Calculated properties

RhPdZnGa, (110) surface slab, t ≈ 8 Å, outermost Ga atoms replaced with Cd / LDA (remark: doubtful) / DOS near E_F (about ±0.2 eV): 0.452 states/eV per atom
HfPdNiAl (P-3m1), (11-20) surface, 10.4 Å film / GGA-PBEsol / DOS near E_F (about ±0.2 eV): 0.650 states/eV per atom